First-principles data

Q: What does LAK give for Sn6SiO8 (No. 216)?
A: The strong optical absorption onset E_onset at 10 μm⁻¹ is 3.206 eV, the reflectance at 589 nm is 18.13 %, the n at 589 nm is 2.483, the optical constant k at λ = 589 nm is 0.007, the n at 193 nm is 1.522 and the optical constant k at λ = 193 nm is 1.074.

Task: estimate the PBEsol+D3(BJ) result for Li2SrPbSb2 (No. 164).
Answer: strong optical absorption onset E_onset at 10 μm⁻¹ 0.858 eV, reflectance at 589 nm 59.12 %, n at 589 nm 4.215, optical constant k at λ = 589 nm 3.747, n at 193 nm 0.938 and optical constant k at λ = 193 nm 1.998

Q: What does r2SCAN give for Sr3La2O5Te (P4/mmm)?
A: The strong optical absorption onset E_onset at 10 μm⁻¹ is 3.792 eV, the reflectance at 589 nm is 16.06 %, the n at 589 nm is 2.338, the optical constant k at λ = 589 nm is 0.018, the n at 193 nm is 1.859 and the optical constant k at λ = 193 nm is 1.344.

Task: estimate the TASK result for CsAuO2 (No. 12).
Answer: strong optical absorption onset E_onset at 10 μm⁻¹ 3.617 eV, reflectance at 589 nm 12.64 %, n at 589 nm 2.103, optical constant k at λ = 589 nm 0.022, n at 193 nm 1.695 and optical constant k at λ = 193 nm 0.217

Q: What does MS2 give for K2Cs2SSe (P4mm)?
A: The strong optical absorption onset E_onset at 10 μm⁻¹ is 3.281 eV, the reflectance at 589 nm is 13.11 %, the n at 589 nm is 2.135, the optical constant k at λ = 589 nm is 0.000, the n at 193 nm is 1.235 and the optical constant k at λ = 193 nm is 1.107.

Q: What does LDA give for GaBiTe2 (R-3m)?
A: The strong optical absorption onset E_onset at 10 μm⁻¹ is 0.683 eV, the reflectance at 589 nm is 77.56 %, the n at 589 nm is 3.153, the optical constant k at λ = 589 nm is 6.242, the n at 193 nm is 1.603 and the optical constant k at λ = 193 nm is 1.928.

Q: What does revTPSS give for Rb2NaInCl6 (Fm-3m)?
A: The strong optical absorption onset E_onset at 10 μm⁻¹ is 4.605 eV, the reflectance at 589 nm is 7.538 %, the n at 589 nm is 1.757, the optical constant k at λ = 589 nm is 0.000, the n at 193 nm is 2.388 and the optical constant k at λ = 193 nm is 0.373.

Q: What does DSH give for CaBiO2I (No. 107)?
A: The strong optical absorption onset E_onset at 10 μm⁻¹ is 4.019 eV, the reflectance at 589 nm is 14.69 %, the n at 589 nm is 2.243, the optical constant k at λ = 589 nm is 0.000, the n at 193 nm is 2.702 and the optical constant k at λ = 193 nm is 1.541.